First-principles data

Compound	Case	Method	Remark	Total binding energy of the two co-adsorbed molecules before reaction (negative if bound) [eV]
OH-terminated α-quartz SiO$_2$(0001) (9.7 geminal silanols/nm²)	etch step (*O)SiF3 + HF(g) + HF(g) → *OH + HF(g) + SiF4(g) (HF breaking the last Si-O back bond, with a second HF as the proton's relay; once the site has reacted with 1 HF), 1.44 nm^2 surface supercell	RPBE//r2SCAN+rVV10	not checked against measurements	-0.34